formula, space group, case, functional, calculated band gap [eV]
HgInAlTe4, "I-4, no. 82", -, HSE06, 1.51
Ge3Si, "R3m, no. 160", -, sX-LDA, 0.61
VFe4AlSi2, "R-3m, no. 166", -2.25% biaxial strain parallel to (10-10), LDA, 0.16
PtAl5, "P-3m1, no. 164", -, HSE06, 0.00